Cs2CoS2 (space group Ibam); GGA-PBE; largest on-site spin moment 2.173 Bohr magnetons
In2AsSb (space group P3m1); PET-OMat-S+D3(BJ) (machine-learned potential); volume per atom 31.8 Å³/atom
BiSbO4 (space group Cmmm), (010) surface, 11.2 Å film; GGA-PBE; surface energy per unit area 0.37 J/m²
Ga5AlAs6 (space group P3m1), neutral As-on-Ga antisite (site 4 of 5), 36-atom cell, from the pure elements; GGA-PBEsol (remark: doubtful); ΔEf 1.92 eV
BiTaN2S (space group P-6m2), Bi-site Si, 1/6 substitution; DFT-LDA (remark: doubtful: it includes the strain energy of another functional's geometry); ΔE_sub -3.18 eV
W3S5Se (space group Cm), 2D form, 1 monolayer; r2SCAN+D3(BJ); cleavage energy 0.45 J/m²
HfZrWN3 (space group Imm2); PET-OMat-S (machine-learned potential) (remark: without LO-TO splitting); highest-frequency Γ mode without LO–TO splitting 588 1/cm
marcasite-type FeSe2 (space group Pnnm), I substituting for Se, 1 in 16; DFT-LDA (remark: doubtful: it includes the strain energy of another functional's geometry); ΔE_sub 1.40 eV